Crystal & Symmetry & Method & Result \\
\hline
Sr$_2$PtHfO$_6$ & C2/m, #12 & r2SCAN & electron effective mass m* parallel to the reciprocal axis a* 0.34 m0; electron m* (∥ c) 0.80 m0; electron effective mass along [010] 0.82 m0 \\
SrGaPaO$_5$ & C2/c, #15 & r2SCAN & electron m* (∥ c) 18 m0 \\
Li2IrCuH6 & P-3m1 & r2SCAN & in-plane (ab) electron effective mass 0.54 m0; electron m* (∥ c) 0.55 m0 \\
LaCl$_2$F & C2/c, #15 & r2SCAN & electron m* at 3° relative to the a axis 16 m0; electron effective mass along [010] 29 m0 \\